Calculated properties

- K2[B(OH)3](C2O4) (space group Pnma): r²SCAN+rVV10 K 3p orbital occupancy per atom 6.0, band center ε_3p − E_VBM of occupied K states -11.23 eV, H 1s orbital occupancy per atom 0.4, band center ε_1s − E_VBM of occupied H states -7.41 eV, B 2p orbital occupancy per atom 1.1, band center ε_2p − E_VBM of occupied B states -5.24 eV
- CoCrAs2 (space group Pmn2_1): r²SCAN Cr 3d orbital occupancy per atom 5.0, Cr 3d-band center vs. EF (occupied states) -2.43 eV, Co 3d orbital occupancy per atom 7.9, Co 3d-band center vs. EF (occupied states) -2.02 eV, As 4s orbital occupancy per atom 1.6, As 4s-band center vs. EF (occupied states) -11.58 eV